Simulation summary

At the r²SCAN level, Ni9Si2As (Cmmm) shows an E_form of -0.3 eV atom⁻¹.
At the r²SCAN level, Hf9Ta7N24 (R-3) shows an E_form of -1.6 eV atom⁻¹.
At the r²SCAN level, Ag7PdF4 (P2/m) shows an E_form of -0.8 eV atom⁻¹.
At the r²SCAN level, Zr8N5 (P-4m2) shows an E_form of -1.5 eV atom⁻¹.